Calculated properties

When the gas-phase reaction ReBr → Re + Br is calculated with PBE0-D3(BJ) (remark: a ground state's spin is unsure), the Re-Br distance to the leaving ligand in the reactant is 2.319 Å, the total Wiberg-Mayer bond order to the leaving ligand is 1.17, the relaxed force constant of the bond that breaks is 265 N/m, the Bader charge on the leaving ligand in the reactant is -0.39 e and the electronic dissociation energy to unrelaxed fragments is 262 kJ/mol.